DFT results

At the GGA-PBEsol level, Ni2O7PV (space group Cm, #8) (spins parallel) shows a lattice constant a of 6.209 Å, a cell length b of 8.282 Å, a c-axis lattice parameter of 4.723 Å, a density of 4.349 g/cm³ and an average nearest-neighbor distance of 1.683 Å.